Calculated properties

When an m-Hf₀.₅Zr₀.₅O₂ (110) slab in vacuum (P21/c, 8 cation layers) (interleaved Hf and Zr planes, top and bottom surfaces each with 1 HCl adsorbed per 38 Å² cell) is calculated with one-shot HSE06 on r2SCAN+rVV10 orbitals and geometries (remark: not checked against measurements; sensitive to the arrangement of H), the ΔIP vs. bare film (bulk VBM reference, mean of both surfaces) is 2.02 eV.